First-principles data

DD-PBE0 on HSE06 geometries predicts that the (F_{O}–V_{La}) defect complex in hexagonal La2O3 (charge -3, spin 1/2, on the O site with 4 La at a mean 2.39 Å, about Cs symmetry, nucleus: La with 7 O at 2.37 to 2.80 Å, 3.86 Å from the atom with the most spin) (remark: hardly checked against measurements for such a metal; the orbital term is left out, and may be large; the isotropic part lacks core polarization) has a ¹³⁹La isotropic hyperfine coupling constant of -10.7 MHz and an anisotropic HF constant b of ¹³⁹La (defined by A∥ = a + 2b) of 4.30 MHz.